formula; symmetry; system; method; remark; result; experiment
MnCa3O4; R-3m, rhombohedral; temperature: 300; HSE06; without scattering by spins; "lattice thermal conductivity in its best direction at 300 K by the Boltzmann equation in HSE06 6.52 W/(m K); mean lattice thermal conductivity with one isotope of each element at 300 K by the Boltzmann equation in HSE06 5.84 W/(m K); lattice thermal conductivity along a at 300 K by the Boltzmann equation in HSE06 6.52 W/(m K); lattice thermal conductivity along b at 300 K by the Boltzmann equation in HSE06 6.52 W/(m K); lattice thermal conductivity along c at 300 K by the Boltzmann equation in HSE06 4.28 W/(m K)"; -
ordered Sr0.25Ca0.75O; Pm-3m, cubic; -; HSE06; -; lattice thermal conductivity in its best direction at 300 K by the Boltzmann equation in HSE06 10.50 W/(m K); -
TiSnO4; Cmm2; -; HSE06; -; lattice thermal conductivity in its best direction at 300 K by the Boltzmann equation in HSE06 16.71 W/(m K); -
WIn6O12; R-3, rhombohedral; temperature: 300; HSE06; -; "lattice thermal conductivity in its best direction at 300 K by the Boltzmann equation in HSE06 3.46 W/(m K); mean lattice thermal conductivity with one isotope of each element at 300 K by the Boltzmann equation in HSE06 3.07 W/(m K); share of the heat-carrying phonons' scattering that is by four-phonon collisions at 300 K by the Boltzmann equation in HSE06 6.7 %; free path beyond which half of the heat is carried at 300 K by the Boltzmann equation in HSE06 29.5 nm; lattice thermal conductivity along a at 300 K by the Boltzmann equation in HSE06 2.88 W/(m K); lattice thermal conductivity along b at 300 K by the Boltzmann equation in HSE06 2.88 W/(m K)"; -
AgHg2InS4; I-42m; temperature: 300; HSE06; -; "lattice thermal conductivity in its best direction at 300 K by the Boltzmann equation in HSE06 1.07 W/(m K); mean lattice thermal conductivity with one isotope of each element at 300 K by the Boltzmann equation in HSE06 1.06 W/(m K); share of the heat-carrying phonons' scattering that is by four-phonon collisions at 300 K by the Boltzmann equation in HSE06 36.9 %; free path beyond which half of the heat is carried at 300 K by the Boltzmann equation in HSE06 39.9 nm; lattice thermal conductivity along a at 300 K by the Boltzmann equation in HSE06 1.07 W/(m K); lattice thermal conductivity along b at 300 K by the Boltzmann equation in HSE06 1.07 W/(m K)"; -
MgMnTe2; P-4m2; temperature: 300; HSE06; without scattering by spins; "lattice thermal conductivity in its best direction at 300 K by the Boltzmann equation in HSE06 12.88 W/(m K); mean lattice thermal conductivity with one isotope of each element at 300 K by the Boltzmann equation in HSE06 12.55 W/(m K); lattice thermal conductivity along a at 300 K by the Boltzmann equation in HSE06 11.83 W/(m K); lattice thermal conductivity along b at 300 K by the Boltzmann equation in HSE06 11.83 W/(m K); lattice thermal conductivity along c at 300 K by the Boltzmann equation in HSE06 12.88 W/(m K)"; -
PdY3O; Pnma, orthorhombic; temperature: 300; HSE06; "without scattering by electrons; metallic, and in good metals electrons carry most of the heat; the lattice part leaves out scattering by electrons, so may be too high"; "lattice thermal conductivity in its best direction at 300 K by the Boltzmann equation in HSE06 2.11 W/(m K); mean lattice thermal conductivity with one isotope of each element at 300 K by the Boltzmann equation in HSE06 2.09 W/(m K); lattice thermal conductivity along a at 300 K by the Boltzmann equation in HSE06 2.04 W/(m K); lattice thermal conductivity along b at 300 K by the Boltzmann equation in HSE06 2.11 W/(m K); lattice thermal conductivity along c at 300 K by the Boltzmann equation in HSE06 2.10 W/(m K)"; -
α-hafnium oxide phosphate; -; -; HSE06; -; lattice thermal conductivity in its best direction at 300 K by the Boltzmann equation in HSE06 10.20 W/(m K); -
zinc-blende CdSe; F-43m; temperature: 300; HSE06; -; "lattice thermal conductivity in its best direction at 300 K by the Boltzmann equation in HSE06 10.19 W/(m K); mean lattice thermal conductivity with one isotope of each element at 300 K by the Boltzmann equation in HSE06 10.48 W/(m K); share of the heat-carrying phonons' scattering that is by four-phonon collisions at 300 K by the Boltzmann equation in HSE06 32.0 %; free path beyond which half of the heat is carried at 300 K by the Boltzmann equation in HSE06 248.9 nm; lattice thermal conductivity along a at 300 K by the Boltzmann equation in HSE06 10.19 W/(m K); lattice thermal conductivity along b at 300 K by the Boltzmann equation in HSE06 10.19 W/(m K)"; CdSe (hexagonal, point group 6mm, P63mc): thermal conductivity = 6.2 W/(m K) (single crystal, in the basal plane, 293 K)
RbGeB3O7; Pna21, orthorhombic; -; HSE06; -; lattice thermal conductivity in its best direction at 300 K by the Boltzmann equation in HSE06 1.50 W/(m K); -
LiCrP2O7; C2; temperature: 300; HSE06; without scattering by spins; "lattice thermal conductivity in its best direction at 300 K by the Boltzmann equation in HSE06 5.54 W/(m K); mean lattice thermal conductivity with one isotope of each element at 300 K by the Boltzmann equation in HSE06 4.23 W/(m K); lattice thermal conductivity along a at 300 K by the Boltzmann equation in HSE06 4.52 W/(m K); lattice thermal conductivity along b at 300 K by the Boltzmann equation in HSE06 2.98 W/(m K); lattice thermal conductivity along c at 300 K by the Boltzmann equation in HSE06 5.41 W/(m K)"; -
MnNiCuO4; P4122, tetragonal; temperature: 300; HSE06; without scattering by spins; "lattice thermal conductivity in its best direction at 300 K by the Boltzmann equation in HSE06 3.85 W/(m K); mean lattice thermal conductivity with one isotope of each element at 300 K by the Boltzmann equation in HSE06 3.05 W/(m K); lattice thermal conductivity along a at 300 K by the Boltzmann equation in HSE06 2.60 W/(m K); lattice thermal conductivity along b at 300 K by the Boltzmann equation in HSE06 2.60 W/(m K); lattice thermal conductivity along c at 300 K by the Boltzmann equation in HSE06 3.85 W/(m K)"; -
BeZn3S4; I-42m, tetragonal; temperature: 300; HSE06; -; "lattice thermal conductivity in its best direction at 300 K by the Boltzmann equation in HSE06 19.72 W/(m K); mean lattice thermal conductivity with one isotope of each element at 300 K by the Boltzmann equation in HSE06 19.89 W/(m K); share of the heat-carrying phonons' scattering that is by four-phonon collisions at 300 K by the Boltzmann equation in HSE06 8.8 %; free path beyond which half of the heat is carried at 300 K by the Boltzmann equation in HSE06 230.3 nm; lattice thermal conductivity along a at 300 K by the Boltzmann equation in HSE06 18.18 W/(m K); lattice thermal conductivity along b at 300 K by the Boltzmann equation in HSE06 18.18 W/(m K)"; -
chalcopyrite copper gallium telluride; I-42d, tetragonal; temperature: 300; HSE06+D3; -; "lattice thermal conductivity in its best direction at 300 K by the Boltzmann equation in HSE06 14.57 W/(m K); mean lattice thermal conductivity with one isotope of each element at 300 K by the Boltzmann equation in HSE06 14.20 W/(m K); share of the heat-carrying phonons' scattering that is by four-phonon collisions at 300 K by the Boltzmann equation in HSE06 17.5 %; free path beyond which half of the heat is carried at 300 K by the Boltzmann equation in HSE06 323.5 nm; lattice thermal conductivity along a at 300 K by the Boltzmann equation in HSE06 13.62 W/(m K); lattice thermal conductivity along b at 300 K by the Boltzmann equation in HSE06 13.62 W/(m K)"; thermal conductivity = 0.064 W/(cm K) (chalcopyrite)
CdSiN2; Pna21, orthorhombic; -; HSE06; -; lattice thermal conductivity in its best direction at 300 K by the Boltzmann equation in HSE06 30.16 W/(m K); -
CdCuAgSiSe4; I-4, tetragonal; temperature: 300; HSE06; -; "lattice thermal conductivity in its best direction at 300 K by the Boltzmann equation in HSE06 1.63 W/(m K); mean lattice thermal conductivity with one isotope of each element at 300 K by the Boltzmann equation in HSE06 1.55 W/(m K); share of the heat-carrying phonons' scattering that is by four-phonon collisions at 300 K by the Boltzmann equation in HSE06 19.1 %; free path beyond which half of the heat is carried at 300 K by the Boltzmann equation in HSE06 73.6 nm; lattice thermal conductivity along a at 300 K by the Boltzmann equation in HSE06 1.63 W/(m K); lattice thermal conductivity along b at 300 K by the Boltzmann equation in HSE06 1.63 W/(m K)"; -